[vdW-DF-cx] SbSe2 (C2/m): ΔEf = -0.21 eV atom⁻¹
[r2SCAN+rVV10] Cu2ZnGeTeS3 (P1): ΔEf = -0.44 eV atom⁻¹
[DFT-r2SCAN] Cs2CuF6 (cesium copper fluoride) (I4/mmm, no. 139): ΔEf = -2.22 eV atom⁻¹
[DFT-r2SCAN] Ti-Pt-Ga compound Ti6PtGa (Pm-3, no. 200): ΔEf = -0.51 eV atom⁻¹
[DFT-HSE06] Sc2V3O8 (scandium vanadium oxide) (C2/m, no. 12): ΔEf = -3.10 eV atom⁻¹
[DFT-r2SCAN] Y-Fe-Co compound Y2FeCo2 (Cmce, no. 64): ΔEf = -0.06 eV atom⁻¹
[DFT-r2SCAN] Ti5In4Al (P4/mmm): ΔEf = -0.29 eV atom⁻¹
[DFT-HSE06] Sr5Mn5O13 (strontium manganese oxide) (P4/m, no. 83): ΔEf = -2.38 eV atom⁻¹
[r2SCAN+U] monoclinic ferric orthophosphate: ΔEf = -2.19 eV atom⁻¹; vs observed: FePO4 (phase not stated): formation enthalpy = -299.6 kcal/mol (298 K)
[r2SCAN0] Lu3Os3Ga8Sb (lutetium osmium gallium antimonide) (Pm-3m, no. 221): ΔEf = -0.64 eV atom⁻¹
[DFT-r2SCAN] Sc-Ir compound Sc3Ir2 (I4/mcm, no. 140): ΔEf = -0.92 eV atom⁻¹
[DFT-r2SCAN] pyrochlore yttrium dititanate: ΔEf = -3.65 eV atom⁻¹; vs observed: formation enthalpy = -3874 kJ/mol, or -3.65 eV/atom (298 K)
[DFT-r2SCAN] CaLaMgTaO6 (P21, no. 4): ΔEf = -3.42 eV atom⁻¹
[DFT-r2SCAN] MgZnSe2 (magnesium zinc selenide) (I-42d, no. 122): ΔEf = -1.15 eV atom⁻¹
[r2SCAN+U] Na2MoF6 (sodium molybdenum fluoride) (P-31m, no. 162): ΔEf = -2.92 eV atom⁻¹
[DFT-r2SCAN] Ti5Ga3O (titanium gallium oxide) (P63/mcm, no. 193): ΔEf = -1.07 eV atom⁻¹